DFT results

At the RPBE-D3//r²SCAN+rVV10 level, acetylacetone (enol) adsorbed on α-cristobalite SiO2(101) with 4.9 Cl per nm² (non-dissociative adsorption, θ = 0.61 nm⁻²) (remark: not checked against measurements) shows an adsorption energy (negative if bound) of -0.38 eV.

At the PBEsol on HSE06 geometries level, a substitutional scandium impurity at the hafnium site adjacent to a substitutional carbon impurity at the oxygen site in o-HfO2 (space group Pca21, #29) (charge 0, spin 1/2, on the O site with 3 Hf at a mean 2.10 Å, about C1 symmetry, nucleus: O with 1 C at 1.42 Å, 1 Sc at 2.06 Å and 1 Hf at 2.14 Å, 1.42 Å from the atom with the most spin) (remark: this charge is never the stable one; the electron may be partly the host's own) shows an isotropic part of the ¹⁷O hyperfine tensor of -6.58 MHz, a ¹⁷O anisotropic hfi parameter (A∥ − a)/2 of -21.9 MHz, a nuclear quadrupole coupling constant of ¹⁷O of -6.84 MHz and a net spin within the atom's Voronoi cell of 0.137 electrons.

At the r²SCAN level, a C dangling bond with three Si back-bonds and added OH near the SiO2 interface on the polar faces of 4H-SiC (distance from interface 2 0.9 Å, within 4H-SiC, (000-1) C-face in contact with SiO2) (remark: one site in one model; the site was built around H, so may be tight; a lower structure may be missing; its depth differs with its charge; not checked against measurements) shows a passivation reaction energy (negative if exothermic) exchanging atoms with O2 molecules and H2 molecules (Fermi level at mid-gap of 4H-SiC) of -2.18 eV and an energy of passivation by H2O with release of 1/2 H2 (exothermic if negative), Fermi level at mid-gap of 4H-SiC of 0.31 eV.

At the r²SCAN on PBEsol geometries level, interstitial Al at the 1/2⟨110⟩ 60° dislocation in Al (space group Fm-3m) (Burgers vector 1/2⟨110⟩, line along ⟨110⟩, glide plane (111), one defect per 8.5 Å of line) (remark: this method missed its lab check; may not be converged with the cell's size) shows a segregation energy to the dislocation, sign chosen so that positive means attraction of 2.86 eV.

According to RPBE ΔSCF on r²SCAN+rVV10 geometries, a C atom (in C6H18N3Si; bonded to 3 H and N; one of 6 alike) of reacted SiH(NMe2)3 (split into C6H18N3Si (on O) and H (on Ru)) on (0001) face of ruthenium with 25% of its hcp hollows filled by oxygen in a 2×2 superstructure (adsorption density 0.99 nm⁻²) (remark: not checked against measurements; other products may be lower; the hole is probably overscreened in this small cell) has an EB(C 1s) + Φ(adsorbate-free surface) − EB(C 1s, C bonded to 3 H and N in gas-phase SiH(NMe2)3) of 0.19 eV.

According to r²SCAN, an O atom (bonded to 2 In, 1 Ga and 1 Zn; 3.83 Å from the defect) at an O vacancy (charge +2; the missing O was bonded to 1 In, 1 Ga and 2 Zn; nearest metals Ga at 2.3 Å, Zn at 2.3 Å, Zn at 2.5 Å, In at 2.6 Å and Zn at 3.1 Å) in amorphous mixed oxide of indium, gallium and zinc in the atomic proportions 3:2:1 (remark: not checked against measurements; a learned potential made the glass; without the cell's charged background, about 0.2 eV higher per unit of positive charge; with the core hole its sign may differ) has an initial-state oxygen 1s core-electron binding energy minus its mean value in the film without defects of 0.15 eV and an O 1s BE shift (initial state only, same atom, defective minus pristine) of 0.17 eV.

According to r²SCAN on r²SCAN+rVV10 geometries, intact adsorbed Hf(NEtMe)4 on Mo(110)-(2×1)-O (θ = 1/2, 3-fold hollow sites) (adsorption density 0.55 nm⁻²) (remark: at best metastable, as a reacted form is lower) has a work function of the adsorbate-covered surface of 4.06 eV.

At the HSE06 level, a hydrogen interstitial defect adjacent to a substitutional indium impurity at the tin site in rutile SnO2 (charge +1, spin 1/2, about C1 symmetry, nucleus: Sn with 6 O at 2.04 to 2.09 Å, 4.91 Å from the atom with the most spin) shows a net spin within the atom's Voronoi cell of 0.000 electrons.

According to rev-vdW-DF2, the reaction SiCl4* → SiCl3* + Cl* on Si-terminated NiSi2(111) precovered with 8.7 Cl per nm² (1.15 nm² cell) (remark: the barrier may be too high, as the path starts above the reactants' lowest state; the surface itself rearranges; the layer rearranges into a higher form than its reference, and a lower one may exist; the barrier may be too low, as DFT didn't follow the whole path) has a Si-Cl bond length in the transition state (breaking bond) of 2.93 Å, a magnitude of the TS imaginary frequency with the slab atoms held fixed of 46 cm⁻¹, a net adsorbate charge at the transition state from Bader analysis of -0.59 e and a zero-point energy contribution to the forward activation barrier of -0.04 eV.

According to HSE06 on r²SCAN geometries, a Ga atom (bonded to 5 O; 2.10 Å from the defect) at an O vacancy (charge +2; the missing O was bonded to 4 Ga; nearest metals Ga at 2.1 Å, Ga at 2.1 Å, Ga at 2.3 Å, Ga at 2.4 Å and Ga at 3.1 Å) in a-Ga2O3 (remark: such values missed their lab check; a learned potential made the glass) has a C_Q (e²qQ/h) of ⁷¹Ga of 19.3 MHz.

At the GGA-PBEsol level, a SrTiO3-based perovskite alloy with 4 Ba on the Sr sublattice and 4 Zr on the Ti sublattice per 8 formula units (single SQS, zero stress, space group P1, pseudocubic axes with a ≤ b ≤ c) (remark: the same calculation in r2SCAN+rVV10 missed its lab check; the cell is polar, so this may be a frozen ferroelectric's response; omits the quantum motion that keeps real SrTiO3 non-polar) shows an a-axis soft-mode frequency of 58 cm⁻¹, a frequency of the soft mode polarized along b of 108 cm⁻¹, a frequency of the soft mode polarized along c of 67 cm⁻¹, a ratio of the soft-mode dielectric strength to the ionic permittivity along a of 0.23, a soft-mode fraction of the ionic dielectric constant along b of 0.15 and a soft-mode fraction of the ionic dielectric tensor component ε_ion,cc of 0.11.

At the HSE06 level, near-interface In_P in the Al2O3/In-terminated InP(001) system (4.7 Å into the InP from interface 2, the lower cation-terminated (001) face of InP against Al2O3, at a site bonded to 4 In) (remark: one site in one model) shows a net spin moment of the cell at charge 0 of 0.00 Bohr magnetons, a shortest interatomic distance from the In atom to a bonded neighbor, In, charge state 0 of 2.685 Å and an IAO partial charge on In (charge state 0) of -0.15 e.

At the r²SCAN+rVV10 level, the etch step (*Si)2(*SiH)SiBr + Br2(g) → (*Si)2SiBr2 + *SiHBr (Br2 breaking the Si-Si dimer bond) on H-terminated Si(100)-(2×1) (one H per dimer atom) (lateral cell size: 1.18 nm²) (remark: its k-points omit Γ, so the gap may be too wide) shows a pre-reaction highest occupied energy level of the slab with respect to vacuum of -5.46 eV and an E_LUMO (slab, before reaction, vs. vacuum) of -3.78 eV.

At the r²SCAN level, a Zn atom (bonded to 4 O; 2.81 Å from the defect) at interstitial H (charge +1; as a hydroxyl; nearest metals Zn at 2.4 Å, Zn at 2.5 Å, Zn at 2.6 Å, Zn at 2.8 Å and Zn at 2.8 Å) in amorphous oxide of Ga and Zn in the atomic ratio 1:5 (remark: not checked against measurements; a learned potential made the glass; without the cell's charged background, about 0.2 eV higher per unit of positive charge; with the core hole its sign may differ) shows an initial-state zinc 1s core-electron binding energy minus its mean value in the film without defects of 0.17 eV and a Zn 1s BE shift (initial state only, same atom, defective minus pristine) of 0.13 eV.

According to r²SCAN+rVV10, the reaction O-H* + WF6 → O-WF5* + HF (first ligand exchange) on 4H-SiC(0001), with one OH on each top Si atom (0.98 nm² cell) (remark: on the hexagonally stacked one of this polytype's two terraces; that state lies past the path's highest saddle) has a zero-point correction to E_ads before reaction of 0.03 eV.

At the r²SCAN+rVV10 level, polar orthorhombic (Pca21) Hf0.5Zr0.5O2 with Sc on 12.5% of the cation sites and compensating vacancies on 3.12% of the O sites ((111) film at 0% biaxial strain, one quasi-random Hf14Zr14Sc4O62 cell, lowest unconstrained path found for polarization reversal in 32 formula units) (remark: not checked against measurements) shows a polarization reversal barrier of 21.7 meV per formula unit.

At the ωB97M-V/SMD//B3LYP-D4 level, the reaction S(O)2(OH)(OOH) + GeH4 → H2SO4 + GeH3(OH) in aqueous solution (non-ionized species at 1 mol·L⁻¹ in pure water, solvent not modeled explicitly) (remark: checked against only a few measurements) shows a ΔG of reaction (25 °C) of -378.2 kJ mol⁻¹ and a reaction electronic energy of -383.9 kJ mol⁻¹.

According to PBEsol on HSE06 geometries, Y on Al's site in wurtzite AlN (space group P63mc) (charge +1, spin 1/2, about Cs symmetry, nucleus: Al with 4 N at 1.86 to 1.90 Å, 5.27 Å from the atom with the most spin, mean of 2 alike) has an aluminum-27 nuclear quadrupole coupling eQV_zz/h of 2.35 MHz and a net spin within the atom's Voronoi cell of 0.000 electrons.

According to RPBE//r²SCAN+rVV10, the etch step *Al + *OH + HF(g) → *Al-F + H2O(g) (HF turning OH into H2O) on hydroxylated α-Al2O3(1-102) with 4.1 terminal and 4.1 bridging OH per nm² (lateral cell size: 1.22 nm²) (remark: not checked against measurements; a better way to the gas may need less; no saddle was found) has an overall barrier height (greatest energy of any state above any preceding one, desorption steps included) of 1.04 eV.

At the r²SCAN+rVV10 level, N2 adsorbed on germanium (100)-(2×1) terminated with one Cl per dimer atom (non-dissociative adsorption, θ = 0.78 nm⁻²) shows a slab deformation energy of 0.00 eV, a distortion energy of the adsorbate, E_dist,ads of 0.00 eV, an interaction energy between the deformed adsorbate and the deformed surface of -0.09 eV, a nonlocal dispersion component of E_ads of -0.06 eV, a zero-point energy change upon adsorption (ΔZPE) of 0.01 eV and an ω_max of the adsorbate (harmonic) of 2426 cm⁻¹.

At the LC-ωPBE-D3(BJ)/SMD//B3LYP-D4 level, the breaking of the Zr-O bond by aqueous F⁻ in zirconium silicate modeled as the cluster ZrF3-OSi(OH)3 (3 additional explicit H₂O, etchant at 1 mol L⁻¹, path starting with binding of the new group at the metal center) (remark: this method missed its lab check; no saddle was found, so a constrained structure stands in for it; includes the metal's uptake of water; the metal may hold too few waters; forms with a further bridge, which can be much lower, were left out) shows a ΔG‡ for Zr-O bond cleavage via TS3 measured from the separated reactants at 25 °C of -45.9 kJ mol⁻¹.

According to harmonic transition-state theory on rev-vdW-DF2, CHCHCHCHCH(ads) → CHCHCH(ads) + C2H2(ads) on mixed-terminated (Co/Si) CoSi2(110) (remark: this method missed its lab check on barriers) has a 200 °C forward rate constant, log10(k/s⁻¹) of 3.8, a 300 °C forward rate constant, log10(k/s⁻¹) of 5.4, a 400 °C forward rate constant, log10(k/s⁻¹) of 6.5 and a log10 kb (s⁻¹ per site, unit coverages) at 300 °C of -2.6.

At the ωB97M-V//ωB97X-D3(BJ) level, the post-reactive complex in the gas-phase reaction of WOCl3F with HCl to give WOCl4 and HF (singlet spin state) (remark: not checked against measurements) shows a 298 K enthalpy referenced to the isolated reactants of -2.8 kJ mol⁻¹.

At the GGA-PBEsol level, ZnTe (space group F-43m) (in tension along [100], other stresses relaxed) shows a Cauchy stress at 1% tensile strain of 0.44 GPa, a Cauchy stress at 2.5% tensile strain of 1.12 GPa, a Cauchy stress at 5% tensile strain of 2.32 GPa, a Cauchy stress at 7.5% tensile strain of 3.60 GPa, a Cauchy stress at 10% tensile strain of 4.93 GPa and a Cauchy stress at 12.5% tensile strain of 6.26 GPa.

According to r²SCAN, the N-doped Σ7 (321)[-111] symmetric tilt grain boundary of fcc Ir (interstitial solute, areal density 1.21 nm⁻²) has a nearest-neighbour N–Ir spacing (minimum) of 1.99 Å, a q_Bader(N solute) of -0.96 e and an extra boundary-normal displacement of the grains compared with the clean boundary (positive = expansion) of 0.08 Å.

According to r²SCAN ΔSCF on HSE06 geometries, an O atom (bonded to 1 Al at 1.94 Å, 1 Ga at 2.10 Å and 2 Hf at 2.27 to 2.28 Å; bonded to the added Al; 0.9 Å into the amorphous InGa3Zn2O8 from the interface) at Al on Ga's site with added H (charge +1; 1.4 Å into the amorphous InGa3Zn2O8 from the interface) in a stack of a-HfO2 on a-InGa3Zn2O8 (remark: atoms' shifts narrowly missed their lab check; one small model of the interface) has an O 1s CLS vs. mean BE inside defect-free a-InGa3Zn2O8 of -0.22 eV.

According to HISS, interstitial O in cubic Y2O3 (space group Ia-3) (net spin 0 μB at charge +2 and 1 μB at charge +1) (remark: one vibration describes it poorly; such values missed their lab check) has an effective vibrational energy ħΩ of the charge +2 state along the +2/+1 configuration coordinate of 69 meV, a Huang-Rhys parameter for charge state +1, from the relaxed geometry of charge state +2 of 100 and an effective vibrational energy ħΩ of the charge +1 state along the +2/+1 configuration coordinate of 49 meV.

According to ωB97M-V//ωB97X-D3(BJ), the gas-phase ion-pair formation e⁻ + GeH3(hmds) → GeH2(hmds)⁺ + H⁻ + e⁻ (hmds: bis(trimethylsilyl)amido) (remark: not checked against measurements) has a thermochemical threshold at 0 K of 8.91 eV.

According to r²SCAN+rVV10, the reaction Co* + 2 Cl* + H2(g) → CoHCl(g) + HCl(g) at the added Co atom (originally bonded to 4 Cl) on CoCl2(10-14) surface with one added formula unit of CoCl2 (in-plane supercell area: 1.49 nm2) (remark: this method missed its lab check on which materials etch; a structure isn't fully relaxed) has an overall reaction energy per atom removed of 3.13 eV.

At the GGA-PBEsol level, the band of the bend of CH bonded to two C and Co (mixed with the C-C stretch of CH bonded to two C and Co; the highest in wavenumber of 6 such; 2 modes per cell) at the reacting site after the step CoCp(CO)2 → Co(C5H5)(CO)* + CO* on pristine Rh(111) slab (slab model with a cell area of 1.0 nm²) (remark: such values missed their lab check in r2SCAN+rVV10; the product may have lower forms) shows an intensity-weighted mean harmonic frequency of 1398 cm⁻¹.

According to ωB97M-V/SMD//B3LYP-D4, the aqueous cleavage of the Si-O bond of Si(CH=CH2)(CH3)2-OSiH3 (a cluster model of a silylated oxide or low-k film) by H3PO4 (3 additional explicit water molecules, 1 M etchant, direct pathway without adduct formation) (remark: this method missed its lab check) has an electronic energy of the reactant complex relative to the isolated reactants of -38.3 kJ mol⁻¹, an electronic energy of the transition state relative to the separated reactants (Si-O forms, Si-O breaks and 3 H transfers) of 39.4 kJ/mol and a ΔE_elec of the product complex vs. separated reactants of -43.7 kJ mol⁻¹.

According to optB88-vdW//rev-vdW-DF2, the reaction Si3H8* → SiH3SiHSiH3* + H* on Co/Si-terminated CoSi(100) precovered with 1.3 iPr-amd per nm² (1.56 nm² cell, iPr-amd: N,N'-diisopropylacetamidinate) (remark: the same calculation in rev-vdW-DF2 missed its lab check on clean surfaces' barriers) has a transition-state energy relative to the separately adsorbed products of 0.06 eV and a transition-state energy relative to the gas-phase reactant of -2.68 eV.